| Formula | System | Method | Remark | Mixing energy relative to isostructural Sn₂SSe and Pb₂SSe sheets [meV atom⁻¹] |
|---|---|---|---|---|
| SnPb₃S₂Se₂ | two-dimensional crystal | WC | doubtful: it includes the strain energy of another functional's geometry | 4.103 |